C8H8N18O8 (P-1)
functional: r²SCAN+rVV10
E_above_hull: 479 meV atom⁻¹
cohesive energy (E_coh): 4.59 eV atom⁻¹
ρ: 1.95 g cm⁻³

orthorhombic Sb1 Sn1 Sr1 (Cmcm)
functional: r²SCAN+rVV10
abs. cross section per particle volume (small sphere in water, 400–700 nm): 12 μm²/μm³
abs. cross section per particle volume (small sphere in water, 700–1350 nm): 9.9 μm²/μm³

TiW2 (I4/mmm)
functional: r2SCAN
calculated band gap: 0.00 eV

LiBa4Np3O12 (R-3)
functional: r²SCAN+U
mean atomic volume: 16.4 Å³/atom

RaBi2F8 (C2/m)
functional: r²SCAN shifted to the HSE06 gap
n∞: 1.74
optical dielectric constant: 3.04
real part of the complex refractive index at 589 nm: 1.77
optical birefringence (λ → ∞): 0.016
birefringence Δn at 589 nm: 0.016
Abbe no.: 44

monoclinic ordered IrGe₀.₅Si₀.₅ (P2₁/c)
functional: r2SCAN
interband ε2 at 3 eV: 15
interband ε2 at 5 eV: 12

Na6GeI8 (Fm-3m)
functional: r²SCAN+rVV10
mean atomic volume: 34.1 Å³/atom

tetragonal Ba5 In1 Zn4 (P4/mmm)
functional: r2SCAN
zz component of the In electric-field-gradient tensor in its principal axis system: -7.38 ×10²¹ V/m²
In-site field-gradient asymmetry parameter: 0.00
magnitude of e²qQ/h at the In site: 138 MHz
highest ν_NQR(In): 23.0 MHz